Calculated properties

GGA-PBEsol predicts that the band of the bend of NH bonded to Hf and N (mixed with the rock of CH3 bonded to N; the higher in wavenumber of 2 such; one mode per cell) at the reacting site after the step O-HfCl3* + Me2NNH2 → O-HfCl2(NHNMe2)* + HCl (earlier: HfCl4 binds at O-H and loses Cl as HCl) on (101) surface of α-cristobalite SiO$_2$ with 4.9 Q³ silanols/nm² (1.6 nm² surface cell) (remark: not checked against measurements; the product may have lower forms) has an infrared intensity I$_⊥$ (per cell, field perpendicular to the surface plane) of 0.4 km/mol.
r2SCAN+rVV10 gives the band of the Si-Si stretch of SiH3 bonded to Si (mixed with the motion of the slab's own bonds; one mode per cell) at the reacting site after the step Si2H6(g) → SiH3* + SiH3* (at two bonded surface atoms (bare Si and bare Ge)) on otherwise H-terminated Si(110) (1.3 nm² surface cell) (remark: not checked against measurements; the product may have lower forms; less sure, as it couples to atoms that were held) an infrared intensity I$_⊥$ (per cell, field perpendicular to the surface plane) of 0.0 km/mol.